First-principles data

Mg2SnS2Te in No. 156 was studied in HSE06 hybrid DFT, where its calculated band gap equals 0.94 eV.
Within HSE06 hybrid DFT, Ag4TiGeSe2Te4 in No. 8 (cell parameters taken from Ag4SiGeSe2Te4) is found to have a calculated band gap of 0.68 eV.
LuSiO in No. 166 was studied in LAK, where its calculated band gap equals 1.07 eV.
Within HSE06 hybrid DFT, Sn2BiAsSe5 in No. 36 is found to have a calculated band gap of 0.00 eV.
Within HISS, Ru7Rh2Ni in No. 156 (under biaxial strain of -1.5% in the (0001) plane) is found to have a calculated band gap of 0.00 eV.
Within r²SCANh, C4H16Cl6N2Pt in No. 71 (at 8 gigapascals) is found to have a calculated band gap of 2.81 eV.
Within HSEsol, BeCd6Te7 in No. 146 (cell parameters taken from BeHg6Te7) is found to have a calculated band gap of 1.74 eV.
Within HSE06 hybrid DFT, Mg2HgSe2Te in No. 8 is found to have a calculated band gap of 1.89 eV.